Calculated properties

| crystal | symmetry | theory | remark | result |
|---|---|---|---|---|
| TaW2ReSe8 | P-6m2 | PBE+D3(BJ) | - | average DOS within approximately ±0.4 eV of the Fermi level 0.395 states/eV per atom; spin polarization ratio near the Fermi energy 10.92 % |
| trigonal ordered HgS0.625Se0.375 | P3m1 | vdW-DF-cx | doubtful: it includes the strain energy of another functional's geometry | enthalpy of formation -0.30 eV per atom |
| monoclinic Mo3Ag | P2/m | DFT-PBEsol | - | cell volume per atom 15.7 Å^3/atom |
| tetragonal ordered Cd0.5Hg0.5Se | P-4m2 | hybrid DFT (HSE06) | - | calculated smallest direct gap 0.763 eV |